Computed values

| formula | space group | case | functional | strain energy per atom [meV per atom] | mean in-plane stress σ<sub>∥</sub> (positive = tensile) [GPa] |
|---|---|---|---|---|---|
| rhombohedral sodium scandium bismuth oxide (NaScBi<sub>2</sub>O<sub>6</sub>) | R3 | (0001) in-plane biaxial strain of +1.5% | r2SCAN+D3(BJ) | 4.286 | 3.303 |
| monoclinic magnesium copper indium sulfide (MgCu<sub>2</sub>In<sub>2</sub>S<sub>5</sub>) | Cm | +4.5% (010) biaxial strain, out-of-plane dimension fixed | DFT-PBEsol | 38.78 | 5.920 |